WC gives AuInSn in P4mm (at 4 GPa) a theoretical band-gap energy of 0.0 eV.
r2SCAN gives tetragonal KMnF2Cl2 in #123 a heat of formation of -2.3 eV per atom.
r2SCAN gives tetragonal intermetallic TiMn2Pt in #123 (up-up-down-down magnetic structure) (remark: doubtful) an energy difference ΔE with respect to the FM-initialised solution of 158.0 meV per Mn atom.
r2SCAN gives tetragonal intermetallic Ag12NiIn3 in #123 (+1.2% uniaxial strain parallel to [001]) a unit cell dimension a of 4.155 Å, a unit cell dimension c of 16.39 Å, a ρ of 9.960 g/cm³, a mean NN distance of 2.877 Å, a shortest Ni nearest-neighbour distance of 2.775 Å and a longest Ni bond length in the first coordination shell of 2.938 Å.
vdW-DF-cx predicts that tetragonal LaBiS (lanthanum bismuth sulfide) in #129 ((001) in-plane biaxial strain of -1.6%) (remark: doubtful: the k-mesh, or the interpolation on it, may be too coarse) has a density of states within about 0.2 eV of the Fermi energy of 0.106 states/eV per atom.
PBEsol predicts that GdCoPbSi2 in Ama2 has a ρ of 8.678 g/cm³, a mean NN distance of 2.449 Å, a unit cell dimension a of 6.106 Å, a unit-cell edge length b of 6.162 Å and a unit cell dimension c of 9.755 Å.
MACE-MPA-0+D3(BJ) (machine-learned potential) predicts that orthorhombic LuVPO in #51 ((100) in-plane biaxial strain of +1%) has an energy difference ΔE with respect to the unstrained lattice of 2.768 meV atom⁻¹ and an average in-plane stress (tensile positive) of 2.615 GPa.
HSE06 predicts that trigonal KCdCrBr6 (potassium cadmium chromium bromide) in #149 ((0001) in-plane biaxial strain of +1%) has a theoretical band-gap energy of 3.2 eV.
optB88-vdW predicts that AgS2TaO7 in Cmcm has a theoretical band-gap energy of 2.2 eV.
HSE06 gives hexagonal LiAgC2 (lithium silver carbide) in #187 ((0001) in-plane biaxial strain of +3%) a theoretical band-gap energy of 2.7 eV.
SCAN0 predicts that orthorhombic Be2HgSSe2 in #36 has a theoretical band-gap energy of 3.8 eV.
PBEsol gives CuHSe in Ama2 a bulk modulus K of 46 GPa.